At the r²SCAN level, a complex of a gallium-site vacancy and hafnium incorporated on the gallium sublattice in GaP (minimum-energy geometry along the jump path) (remark: a rival form or path lies close; not checked against measurements) shows a minimum eigenvalue of the elastic dipole tensor P(q = -2), electron chemical potential at the VBM (positive for a defect that expands the host) of -7.4 eV, a middle of the three eigenvalues of the elastic dipole P, charge state q = -2, Fermi level pinned at the VBM, P > 0 for expansion of -3.2 eV and a largest principal elastic dipole component, q = -2, Fermi level referenced to and set at the VBM (positive sign for lattice dilation) of 0.1 eV.
At the r2SCAN-D4/SMD//B3LYP-D4 with no outer waters and a literature proton hydration energy level, the aqueous equilibrium [TiO(H2PO4)2(H2O)3] ⇌ [Ti(H2PO4)2(OH)3(H2O)]⁻ + H⁺ (ligand, in any protonation state: phosphate) (remark: the same calculation in ωB97M-V/SMD missed its lab check; the method's mean absolute error on like measurements is 4.0 log units) shows a pK_a at 25 °C of -1.4.
According to TASK on r2SCAN geometries, W-doped rutile GeO2 (P42/mnm) with 6.25% of the Ge sites substituted (2.2×10²¹ cm⁻³) (q = 0 dopants in a periodic supercell, undoped-host r2SCAN lattice parameters, site symmetry D2h, scalar-relativistic) (remark: not checked against measurements; another form is close in energy, and other methods may prefer it; one dopant per cell can't show mixed charge states) has a free-carrier-to-dopant ratio n_free/N_dop (carriers in host bands) of 0.00.
At the r²SCAN level, cation-codoped polar orthorhombic ZrO2 containing Sc (12.5% of cation sites) and Mo (6.25% of cation sites) (zero stress, single Zr26Sc4Mo2O64 SQS cell, homogeneous polarization switching with polar and spacer layers interchanged) (remark: not checked against measurements; another path to the same state is lower) shows a ferroelectric switching barrier of 41.7 meV per formula unit.
According to HSE06, a Ga DB (N_3 back-bonds) with added H, Si3N4 on polar GaN, near-interface (Ga-face GaN(0001)/Si3N4, interface no. 1, 0.6 Å on the GaN side) (remark: one site in one model; a lower structure may be missing; the passivant doesn't stay bonded at the defect; a form with H as a separate proton is probably lower; the defect moves or rebonds away from this site; not checked against measurements) has a binding energy Eb referenced to an isolated H atom, positive for a bound state, with the defect charge unchanged at -1 of 1.30 eV.
At the DD-RSH-CAM level, the gold interstitial in rhombohedral O6Pb2TiZr [#160] (remark: a lower state may be missing; a further charge may be stable; this method missed its lab check) shows a highest thermodynamically stable charge state of 5 e and a lowest stable charge state q of -1 e.
At the HSE06 ΔSCF on r2SCAN+rVV10 geometries level, a Cl atom (bonded to Al; accepting an H bond from N) of intact adsorbed AlMe2Cl on β-Si3N4(0001) slab with 6.0 F and 6.0 NH per nm² on its surface (surface concentration Γ = 0.67 nm⁻²) (remark: not checked against measurements) shows a gas-phase-referenced Cl 2p3/2 CLS (Me2AlCl, Cl bonded to Al) of -1.33 eV.
According to r2SCAN+rVV10 on rescaled rev-vdW-DF2 geometries, Br in place of one Al atom 2.9 Å below the Al-terminated NiAl(100) surface (remark: the same calculation in rev-vdW-DF2 missed its lab check on pure metals; run without spin, though it may be magnetic) has an energy of the impurity at this site relative to the same kind of site 5.7 Å deep (negative means more stable here) of -0.35 eV.
According to DD-r2SCAN, Li on Mg's site next to N on O's site in MgO [Fm-3m] (in its lowest form at each charge) (remark: not checked against measurements) has a transition level ε(3+/0) measured from the VBM of 2.09 eV, a d(ET − EV)/dp, +3/0 level of -24 meV/GPa and a pressure dependence of the (+3/0) level depth below EC, d(EC − ET)/dP of 89 meV/GPa.
According to HSE06, silver incorporated on the yttrium sublattice in rhombohedral FOY has a nearest-neighbour Ag–O distance, charge state -2 of 2.39 Å, an Ag displacement from the ideal lattice site, charge state -2 of 0.13 Å, a nearest-neighbour Ag–O distance, charge state -4 of 2.57 Å and an Ag displacement from the ideal lattice site, charge state -4 of 0.83 Å.
According to DD-r2SCAN, a complex of chlorine incorporated on the carbon sublattice and arsenic incorporated on the silicon sublattice in 4H-CSi [#186] (hexagonal-site C plus hexagonal-site Si, spin moment 0 μB at q = 0, 1 μB at q = -1) (remark: a lower electronic state was found; depends on the cell's size; such values missed their lab check) has an optical ionization energy (vertical) for electron detrapping from charge -1 of 1.02 eV and a photon energy of vertical emission on hole capture at charge -1, if radiative of 2.48 eV.
At the PBEsol on r2SCAN geometries level, Au migration by the interstitial mechanism in TaN [P-6m2] (remark: not checked against measurements) shows a migration barrier within the (001) plane of 2.70 eV, an upper-bound activation energy for migration in three dimensions of 4.64 eV, a dissolution energy of Au at the rate-limiting saddle point (reference: bulk gold) of 16.47 eV, an E_int − E_min, with E_int for the true interstitial and E_min for the lowest-energy form, on a host site of 1.81 eV and a direct interstitial hopping barrier (no intermediate substitutional configuration) of 1.98 eV.
According to optB88-vdW on rev-vdW-DF2 geometries, an ordered monolayer of the carboxylic acid C7H6O2 (R-COOH → RCOO* + ½ H2, R = phenyl) on clean Rh(111) (remark: not checked against measurements; a small difference, which magnifies errors) has a grafting energy per additional molecule between grafting densities of 3.22 and 4.02 nm⁻² (negative = favourable) of -2.0 eV and a grafting energy per additional molecule between grafting densities of 4.02 and 4.60 nm⁻² (negative = favourable) of -1.3 eV.
According to r²SCAN, a complex of a scandium-site vacancy and nitrogen incorporated on the oxygen sublattice in bixbyite O3Sc2 (charge +4, C1 symmetry, local vibrational mode: the 2nd highest of 5 found about its light atoms) has a kinetic energy distribution (KED) fraction for the N atom in the defect of 0.68, a fraction of the mode's kinetic energy on one O atom 1.25 Å from the defect N atom of 0.17, a fraction of the mode's kinetic energy on one O atom 1.23 Å from the defect N atom of 0.08, a fraction of the mode's kinetic energy on one O atom 1.28 Å from the defect N atom of 0.07 and a tilt of the defect N atom's oscillation direction away from ⟨110⟩ of 22 °.
At the HSE06 level, C interstitial near the nitrided SiO2/4H-SiC interface on the polar (0001) and (000-1) faces (5.6 Å into the amorphous SiO2 from interface 2, the C face, (000-1), of 4H-SiC against nitrided SiO2, bonded to 2 O + 1 Si at charge +2, bonded to 1 O + 2 Si at charge -2) (remark: one site in one model; includes a wider rearrangement of the stack; not converged with the cell's size; this method missed its lab check) shows a spacing of the (q/q−1) and (q+1/q) charge transition levels, U_eff = ε(q/q−1) − ε(q+1/q), at q = +1 of -0.64 eV.
At the DD-PBE0 on HSE06 geometries level, Nb on Hf's site next to interstitial O in monoclinic HfO2 [P21/c] (charge 0, spin 1/2, about C1 symmetry, nucleus: O with 3 Hf at 2.04 to 2.16 Å, 2.55 Å from the atom with the most spin) (remark: this charge is never the stable one) shows an a_iso(¹⁷O) of -7.24 MHz, a ¹⁷O anisotropic HFCC A_aniso (A∥ = A_iso + 2A_aniso) of -5.41 MHz, an eQV_zz/h at the ¹⁷O nucleus of 0.93 MHz and an atomic spin population (Voronoi partitioning) of 0.029 electrons.
At the PBE0-D3(BJ) on r2SCAN+rVV10 geometries level, the reaction Si-O + HF → Si-F + H-O of one molecule with one Si-O bond in amorphous CaMgSi2O6 network (at one 1.6 Å bond picked as typical, with the attacked Si bonded to 4 O, and the leaving O to 1 Si, 1 Mg and 1 Ca at angles of 118° and 144° to the bond) (remark: the same calculation in r2SCAN+rVV10 missed its lab check on reaction energies; a learned potential made the glass; other bonds change too; the search is unsure in glasses with a metal; the molecule splits at another bond first) shows a reaction energy ΔE referenced to the isolated molecule and the bare glass, negative if favorable of -0.14 eV.
At the HSE06 ΔSCF on r2SCAN+rVV10 geometries level, a C atom (in CH3AlCl; bonded to 3 H and Al) of reacted AlMe2Cl (split into CH3AlCl (on Ge and Si) and CH3 (on Si)) on clean p(2×2)-reconstructed Si0.5Ge0.5(100) surface with asymmetric dimers (surface concentration Γ = 0.82 nm⁻²) (remark: its lab check passed, but had no case like this; one random arrangement of the alloy; other products may be lower) shows a binding energy Eb of the carbon 1s level with respect to the vacuum level of the surface without adsorbates (calibrated to one measured line) of 288.88 eV.
At the rev-vdW-DF2 level, the reaction ZrF4* + Si* → ZrF3* + SiF* on Si-terminated ZrSi2(021) (axes c < a < b) (remark: this method puts whole depositions too far uphill) shows a reaction energy at infinite separation of the adsorbed species of -0.22 eV.
According to HSE06, an In dangling bond with two P and one O back bonds near the interface between HfO2 and In-terminated InP(001) (in the InP layer, 1.0 Å from its lower cation-terminated (001) boundary with HfO2 (interface 2)) (remark: one site in one model) has a M_tot (spin) for charge state +1 of 0.00 μB, a length of the shortest bond formed by the In atom, with O, charge state +1 of 2.111 Å and an IAO charge of the In atom, charge state +1 of 0.76 e.
At the PW6B95-D3(BJ)//ωB97X-D3(BJ) level, the gas-phase ligand-exchange reaction CrO2Cl2 + SiH2Cl2 → CrH(O)2Cl + SiHCl3 (remark: not checked against measurements) shows a H(TS) − H(separated reactants) at 298 K on the singlet (S = 0) surface of 94.0 kJ/mol.
According to PBEsol, an isolated W adatom on W(110) with 0.25 ML of Cr substituted into the surface layer (remark: the same calculation in r2SCAN+rVV10 missed its lab check on metal adatoms; the added element's arrangement is assumed) has an energy of adsorption from the free atom (negative for stable adsorption) of -8.108 eV.
According to HSE06 on r2SCAN geometries, an O atom (of a hydroxyl; neighbours Zn at 2.02 Å (which has 4 O), In at 2.11 Å (6 O); H at 0.973 Å; 0.97 Å from the defect) at interstitial H (charge -1; as a hydroxyl; nearest metals Zn at 2.6 Å, Ga at 2.7 Å, In at 2.7 Å, In at 2.7 Å and Zn at 3.1 Å) in amorphous In-Ga-Zn oxide (In:Ga:Zn = 2:1:1) (remark: such values missed their lab check; a learned potential made the glass; it may ionize in a larger cell; metals trap two of the electrons, and in HSE06 such forms are almost never as stable as charge +1; the sign means little, as η is near 1) has a nuclear quadrupole coupling constant C_Q of ¹⁷O of 6.47 MHz and a quadrupole asymmetry parameter η of 0.93.
According to r²SCAN, S on O's site in HfZrO4 [Pc] (polar orthorhombic phase, Hf and Zr in alternate (001) planes, charge +2, at a 3-fold site of O, C1 symmetry, atom: the defect's S, with 1 O, 2 Hf and 2 Zr as neighbours) has a single-atom spring constant k_max along the stiffest direction with all other atoms clamped of 31.3 eV/Å², an intermediate principal value of the onsite force-constant tensor Φii (all other atoms clamped) of 19.5 eV/Å² and a self-force constant along the softest principal axis with the rest of the lattice frozen of 11.2 eV/Å².
At the TASK on r2SCAN geometries level, MgZnO2 (Pmc21) with Hf on 6.25% of the Mg sites (1.3×10²¹ cm⁻³) (ordered alloy, periodic array of neutral dopants, at the undoped r2SCAN lattice, no spin-orbit coupling) (remark: not checked against measurements) shows a Fermi level relative to the conduction band minimum in the rigid-band model of the undoped host with the same number of electrons of 1.484 eV and a rigid-band DOS at EF of the host at the same n-type carrier concentration of 3.4e+21 per eV per cm³.
According to r2SCAN-D4/SMD//B3LYP-D4, the aqueous oxidation of the Si-Si bond of SiH(SiH3)F-SiH3 (a cluster model of silicon) by peracetic acid with HF (3 further explicit waters, etchant at 1 mol/L, its parts already together, multistep oxidation) (remark: this method missed its lab check) has a ΔG(separated reactants → reactant complex) at 25 °C of 28.9 kJ/mol, a relative Gibbs energy of the intermediate adduct (25 °C, separated reactants taken as zero) of 32.9 kJ/mol, a TS2 free energy at 25 °C referenced to infinitely separated reactants (Si-O bond making, Si-Si and O-O bond breaking, 3 H transfers) of 36.8 kJ/mol and a ΔGPC relative to isolated reactants (T = 25 °C) of -492.8 kJ/mol.
According to optB86b-vdW on r2SCAN geometries, lithium incorporated on the molybdenum sublattice in tetragonal Mo2N [#141] (remark: not checked against measurements; the host's order may not be its lowest; the perfect host can distort, which makes this less sure; may not be converged with the cell's size) has a heat of solution of lithium (references: bulk Li and bulk Mo) of -0.95 eV.
According to r²SCAN, an O atom (bonded to 3 Ga at 1.84 to 1.95 Å) in amorphous phase of In-Ga-Zn-O with 2:3:1 cation stoichiometry (undefected host, quenched structure no. 5) (remark: such values missed their lab check; a learned potential made the glass) has a nuclear quadrupole coupling constant C_Q of ¹⁷O of 4.70 MHz and a quadrupole asymmetry parameter η of 0.48.
According to PBEsol on r2SCAN geometries, gallium incorporated on the silicon sublattice in cubic Ni3Si [#221] (remark: not checked against measurements) has a heat of solution of gallium (references: bulk Ga and bulk Si) of 0.77 eV.
According to HSE06 + transition-state theory with r2SCAN prefactors, low-density amorphous InGaZnO4 (mass density 5.53 g/cm³) containing an O_i defect (average over sites) (remark: a learned potential made the glass; not checked against measurements; it may sooner change its charge at some sites; a lower hop is often missed) has a log10 of the excess oxide-ion jump frequency per second via the lowest-barrier path, q = -2, at 100 °C of -0.6, a log10 of the excess oxide-ion jump frequency per second via the lowest-barrier path, q = -2, at 250 °C of 3.2 and a log10 of the excess oxide-ion jump frequency per second via the lowest-barrier path, q = -2, at 400 °C of 5.4.
At the r²SCAN level, an O atom (bonded to 1 In, 2 Ga and 1 Zn; 2.94 Å from the defect) at interstitial H (charge +1; as a hydroxyl; nearest metals In at 2.6 Å, Ga at 2.6 Å, In at 2.7 Å, In at 3.1 Å and In at 3.2 Å) in amorphous phase of In-Ga-Zn-O with 2:1:3 cation stoichiometry (remark: not checked against measurements; a learned potential made the glass; includes a lasting rearrangement of the glass; without the cell's charged background, about 0.2 eV higher per unit of positive charge; with the core hole its sign may differ) shows an initial-state chemical shift of the O 1s binding energy from its mean in the defect-free film of 0.35 eV and an O 1s BE shift (initial state only, same atom, defective minus pristine) of -0.06 eV.
According to r2SCAN+rVV10, an unsupported w-GaN(0001) film (P6_3mc, 6 cation layers) (2×2 cell, adsorbates: NH2⁻ (positive face) and H⁺ (negative face), coverage 4 per 35 Å² on each face) (remark: not checked against measurements) has an average M–N_4c bond length on the positive polar face of 1.95 Å, a mean QTAIM charge of N with 4 nearest-neighbour cations at the polarisation's positive face of -1.61 e, a mean M–(μ_1-NH2) distance on the P+ side of 1.89 Å and a mean net charge from Bader analysis of NH2 with 1 cation neighbour on the polarisation's positive face of -0.48 e.